According to DFT-r2SCAN, GaCu3La2 [Pmm2] has a resistivity–mean free path product along the worst axis of 25.3 ×10⁻¹⁶ Ω m².
At the DFT-r2SCAN level, In2Ti5C3 [R-3m] shows a resistivity–mean free path product along the worst axis of 121 ×10⁻¹⁶ Ω m².
According to DFT-r2SCAN, LaFePdSi2 [I-4m2] has a resistivity–mean free path product along the worst axis of 33.2 ×10⁻¹⁶ Ω m².
At the DFT-r2SCAN level, Ta3ZrC4 [I4/mmm] shows a resistivity–mean free path product along the worst axis of 10.7 ×10⁻¹⁶ Ω m².